Computed values

ErNi2Al3 in P6/mmm by r2SCAN meta-GGA -> imaginary part of the interband dielectric function at 0.5 eV 84, imaginary part of the interband dielectric function at 0.75 eV 60, imaginary part of the interband dielectric function at 1 eV 36, imaginary part of the interband dielectric function at 1.25 eV 22, imaginary part of the interband dielectric function at 1.5 eV 14, imaginary part of the interband dielectric function at 2 eV 13
Ba3Nb2O7 in I4/mmm by r2SCAN meta-GGA -> imaginary part of the interband dielectric function at 0.5 eV 3.3, imaginary part of the interband dielectric function at 0.75 eV 7.4, imaginary part of the interband dielectric function at 1 eV 16, imaginary part of the interband dielectric function at 1.25 eV 4.2, imaginary part of the interband dielectric function at 1.5 eV 0.96, imaginary part of the interband dielectric function at 2 eV 0.18